AlGaCu₂Sr [P4/nmm] was studied in r2SCAN meta-GGA, where its resistivity times mean free path along worst axis equals 20.4 ×10⁻¹⁶ Ω m².
Within r2SCAN meta-GGA, KBa2Os3O12 [R-3m] is found to have a nearest neighbours (Os–O) of 1.78 Å, a nearest neighbours (Ba–O) of 2.66 Å and a nearest neighbours (K–O) of 2.78 Å.
C₁₀H₈ClN₃O₄ [P1̄] was studied in r²SCAN+rVV10, where its mean electron mass equals 1.90 m_e.
Within r2SCAN meta-GGA, SnZn₂F₆ [P3̄1m] is found to have a field gradient Vzz (F) of -6.64 ×10²¹ V/m² and a field gradient's asymmetry (F) of 0.15.
C2H5AgN2O5 [P21/c] was studied in r²SCAN+rVV10 shifted to the HSE06 gap, where its refractive index at long wavelengths equals 1.73, its electronic permittivity equals 2.99, its refractive index at 589 nm equals 1.76, its birefringence at long wavelengths equals 0.146, its birefringence at 589 nm equals 0.156 and its Abbe number equals 37.
InAu₅Sc₆ [Immm] was studied in r2SCAN meta-GGA, where its interband ε2 (0.5 eV) equals 74, its interband ε2 (0.75 eV) equals 28, its interband ε2 (1 eV) equals 14, its interband ε2 (1.25 eV) equals 9.9, its interband ε2 (1.5 eV) equals 9.4 and its interband ε2 (2 eV) equals 8.8.
Bi₂La₄AsS [Imma] was studied in r²SCAN+rVV10, where its energy of formation equals -1.7 eV/atom.
AlNi₆Hf₂ [P3̄m1] was studied in r2SCAN meta-GGA, where its interband ε2 (0.5 eV) equals 80, its interband ε2 (0.75 eV) equals 49, its interband ε2 (1 eV) equals 42, its interband ε2 (1.25 eV) equals 34, its interband ε2 (1.5 eV) equals 30 and its interband ε2 (2 eV) equals 24.
AuCuZrMg [F4̄3m] was studied in r2SCAN meta-GGA, where its unscreened plasma energy of free electrons equals 4.15 eV, its lowest plasmon equals 13.36 eV, its plasmonic quality −ε1/ε2 at 633 nm equals 0.01, its sunlight absorbed by an opaque piece equals 45 %, its daylight through a 10 nm film equals 33 % and its mean interband ε2 from 800 to 2500 nm equals 36.
Cu₆Sr₂P₅ [I4/mmm] was studied in r2SCAN meta-GGA, where its interband ε2 (0.5 eV) equals 24, its interband ε2 (0.75 eV) equals 9.6, its interband ε2 (1 eV) equals 4.3, its interband ε2 (1.25 eV) equals 6.7, its interband ε2 (1.5 eV) equals 9.6 and its interband ε2 (2 eV) equals 12.
V₂Ti [I4/mmm] was studied in r2SCAN meta-GGA, where its states at the Fermi level per eV per atom of its element (Ti 3d) equals 0.91 and its states at the Fermi level per eV per atom of its element (V 3d) equals 0.82.
Within r²SCAN+U, Cs2BaV3F12 [C2/m] is found to have a nearest neighbours (V–F) of 1.88 Å, a nearest neighbours (Ba–F) of 2.62 Å and a nearest neighbours (Cs–F) of 2.89 Å.
LaY2Ga [P4/mmm] was studied in r2SCAN meta-GGA, where its reflectance (450 nm) equals 60 %, its reflectance (550 nm) equals 53 %, its reflectance (633 nm) equals 56 % and its reflectance (650 nm) equals 57 %.
CuBa₂LiH₆ [Fm3̄m] was studied in HSE06 hybrid DFT, where its calculated least direct gap equals 1.97 eV and its calculated band gap with spin-orbit coupling equals 1.97 eV.
GaInIr [Pnma] was studied in r2SCAN meta-GGA, where its colour CIELAB (L*) equals 75, its colour CIELAB (a*) equals -1, its colour CIELAB (b*) equals 3 and its colour CIELAB (C*) equals 3.
Within r2SCAN meta-GGA, Ir₂NiCr₂ [C2/m] is found to have a log moment slope with log volume of 2.19 and a hydrostatic bulk modulus of 217 GPa.
Within r²SCAN shifted to the HSE06 gap, MoSrON₂ [Pmc2₁] is found to have a refractive index at 589 nm (along a) of 4.70, a refractive index at 589 nm (along b) of 2.84 and a refractive index at 589 nm (along c) of 2.63.
Within r2SCAN meta-GGA, ordered BaSn₀.₅Ge₁.₅ [Fmmm] is found to have a nearest neighbours (Ge–Ge) of 2.52 Å, a nearest neighbours (Sn–Ge) of 2.74 Å, a nearest neighbours (Ba–Ge) of 3.49 Å and a nearest neighbours (Ba–Sn) of 3.61 Å.
Sc₄SiTe₃ [P2/c] was studied in r2SCAN meta-GGA, where its shear modulus equals 40.7 GPa, its Young's modulus equals 101 GPa, its Poisson ratio equals 0.25, its density equals 5.02 g/cm³, its hydrostatic bulk modulus equals 66.7 GPa and its universal anisotropy index equals 0.36.
Li₃Sc₂P₃O₁₂ [P2₁/c] was studied in r2SCAN meta-GGA, where its hole mass (at 16° from a) equals 3.1 m_e, its hole mass (along b) equals 5.8 m_e and its hole mass (at 16° from the normal to the ab plane) equals 6.8 m_e.
Within r2SCAN meta-GGA, GaCr₅ [Cmmm] is found to have a net moment of 0.5 μB/atom.
Within r²SCAN+U+rVV10, Mn₂CoO₆ [Cmce] is found to have an electron mass within layers of 1.4 m_e, an electron density of states mass of 1.4 m_e, an effective density of conduction states at 300 K of 4.3e+19 per cm³, a distance to the next conduction band of its spin of 0.00 eV, a distance to the conduction bottom of the other spin of 0.19 eV and a hole mass of 2.4 m_e.
PbMnBr6 [P-31m] was studied in r²SCAN+U+rVV10, where its electron mass (in the ab plane) equals 4.5 m_e and its electron mass (along c) equals 8.5 m_e.
Au₆SrGe₄ [I4̄2m] was studied in r2SCAN meta-GGA, where its permittivity at 633 nm (ε1) equals -8.6 and its permittivity at 633 nm (ε2) equals 20.
Pt₂PdSr₂ [Immm] was studied in r2SCAN meta-GGA, where its reflectance (450 nm) equals 44 %, its reflectance (550 nm) equals 40 %, its reflectance (633 nm) equals 42 % and its reflectance (650 nm) equals 43 %.
C₁₄H₁₀F₆N₂ [P1̄] was studied in r²SCAN+rVV10, where its energy of formation equals -0.4 eV/atom.
Within r2SCAN meta-GGA, V₅As₃ [I4/mcm] is found to have a bulk modulus of 116 GPa.
Within r2SCAN meta-GGA, Ta₂LaO₅N [P2₁] is found to have a cohesive energy with spin-orbit coupling of 7.25 eV/atom.
FrPaCl6 [R-3m] was studied in r²SCAN+rVV10, where its distance to the next valence band equals 0.00 eV.
Ga₃AuMg [P2₁/m] was studied in r2SCAN meta-GGA, where its interband ε2 (3 eV) equals 15 and its interband ε2 (5 eV) equals 3.3.
Within r²SCAN with spin–orbit coupling, AlAuS₂ [Cmme] is found to have a valence spin splitting of 0.00 meV, a valence spin splitting coefficient α of 0.00 eV Å, a conduction spin splitting of 0.00 meV and a conduction spin splitting coefficient α of 0.00 eV Å.
Within r2SCAN meta-GGA, Pd₆Ge₂P [P6̄2m] is found to have a states at the Fermi level per eV per atom of its element (Pd 4d) of 0.11, a states at the Fermi level per eV per atom of its element (Ge 4s) of 0.055, a states at the Fermi level per eV per atom of its element (Ge 4p) of 0.21 and a states at the Fermi level per eV per atom of its element (P 3p) of 0.19.